* CuNiSc in Cmcm, No. 63, (130) surface, no spin: r2SCAN surface energy σ 1.5 J/m2
* Ba₃IrMn₂O₉ in R3̄m, No. 166, (011̄2) surface: r2SCAN surface energy σ 1.0 J/m2
* TaCo3 in R-3m, (02-21) surface: r2SCAN electron work function 4.7 eV
* Cs2MnTe2 in Ibam: r²SCAN+rVV10 elongation of the crystal's equilibrium form 1.76, Wulff shape flatness 1.23, surface area fraction of the dominant form on the equilibrium crystal shape 34 %, average surface energy γ_avg of the Wulff particle 0.26 J/m2, formation energy of a 5 nm nanoparticle -1.025 eV per atom, ECS sphericity 0.87
* Hf₃Te₂ in I4/mmm, No. 139: rev-vdW-DF2 interlayer sliding barrier 8.15 meV Å⁻², sliding barrier ΔE_slide (larger value if there are two inequivalent gaps) 8.15 meV Å⁻²
* Ag₁₆CoS₂₄Sn₇Te₈Zn₈ in Cm, No. 8: r²SCAN+rVV10 (remark: the magnetic order is undecided) net spin moment 0.1 Bohr magnetons per atom
* FeK₂Li₃O₄ in P2₁/c, No. 14: r²SCAN+U E_f -1.9 eV per atom
* Ca8La8Mn7Fe8RhO48 in P1: r²SCAN+U atomic volume 11 Å³ per atom
* IrLi₂Mg in P4̄3m, No. 215: r2SCAN mass density 6.58 g cm⁻³, signed distance to the hull of all other phases (positive above) 122 meV atom⁻¹, cohesive energy E_c 3.15 eV per atom, electronic density of states at the Fermi level N(E_F) 0.32 per eV per atom
* NTaTi in Pmn2₁, No. 31: r2SCAN bulk modulus B 248 GPa
* Pb₄Y₅ in Cmce, No. 64, (110) surface: r2SCAN surface energy σ 1.1 J/m2
* Bi₅Hg₂In in Cm, No. 8, (111̄) surface: r²SCAN+rVV10 (remark: perhaps lowered by a distortion) surface energy σ 0.4 J/m2
* AsKO₃ in P1̄, No. 2: HSE06 theoretical minimum direct energy gap 5.37 eV
* Ag₃Ge₅P₆ in I4̄3m, No. 217, interstitial Al: a hydrogen-like model (on r²SCAN's band mass) (remark: a hydrogen-like estimate) depth of the donor charge transition level from the CBM 0.01 eV
* tetragonal BMn₂, (112) surface: r2SCAN electron work function 4.0 eV
* Mn8Ni9Al18Bi in C2/m: r2SCAN bulk modulus B 114 GPa